δ-MoN [P6_3mc] (+2.4% (0001) biaxial strain, out-of-plane dimension fixed) was studied in PBE (remark: doubtful), where its E_strained − E_unstrained equals 23.87 meV per atom. Within PBE, Al12NiFe [Amm2] is found to have a maximum local spin moment of 0.000 μB. VTiTa2Ge4 [P2/m] was studied in PBEsol, where its crystal density equals 9.252 g/cm^3, its average nearest-neighbor distance equals 2.538 Å, its cell parameter a equals 6.275 Å, its length of lattice vector b equals 3.624 Å, its lattice constant c equals 6.288 Å and its conventional unit-cell parameter β equals 109.4 °. Ta5N6 [P6_3/mcm] (+1% strain applied along the [11-20] axis) was studied in PBE (remark: doubtful), where its electronic DOS in a window of about ±0.4 eV centered on the Fermi energy equals 0.281 states/eV per atom. Within PBE, wurtzite InSb (ε_biax = +0.8% in the (0001) plane) is found to have a lowest optical phonon frequency at Γ (imaginary shown as negative) of 26.28 cm^-1. Cu3Au-type Ir3Ta was studied in SevenNet-l3i5 (machine-learned potential), where its isotropic shear modulus μ (Hill approximation) equals 114.2 GPa, its aggregate Young's modulus Y (VRH) equals 307.7 GPa, its elastic constant C11 equals 465.9 GPa, its elastic constant C12 equals 270.3 GPa, its elastic constant C44 equals 126.7 GPa and its isotropic Poisson ratio (VRH) equals 0.347. LaKO2 [R-3m] (+3.6% (10-10) biaxial strain, out-of-plane dimension fixed) was studied in LDA, where its E_strained − E_unstrained equals 22.47 meV per atom and its average in-plane normal stress (+ tensile, − compressive) equals 5.438 GPa. Within PBEsol, Y2Sc3N5 [R-3m] is found to have an isotropic shear modulus μ (Hill approximation) of 141.2 GPa, an aggregate Young's modulus Y (VRH) of 340.1 GPa, an elastic constant C11 of 374.7 GPa, an elastic constant C12 of 99.07 GPa, an elastic constant C13 of 96.04 GPa and an elastic constant C33 of 390.2 GPa. Within PBE, CrZn2Te3 [Imm2] (at 3 GPa) is found to have a first-shell Te bond distance (max.) of 2.663 Å and a volume strain ε_V of -5.985 %. Within PBEsol, a sheet of GeSc2Te4 (+1.6% uniaxial strain along a shortest lattice vector) is found to have a reciprocal of the direction-averaged inverse hole effective mass of 0.233 m_0, an E_strained − E_unstrained of 1.208 meV per atom and a σ_2D (uniaxial, tensile positive) of 1.370 N/m. Within PBE, CsCl-type HfCo is found to have an average band velocity magnitude at E_F of 3.884 10⁵ m/s and a maximum local spin moment of 0.986 μB. Mo2NbEr [P2/m] was studied in PBEsol, where its formation energy equals 0.28 eV/atom.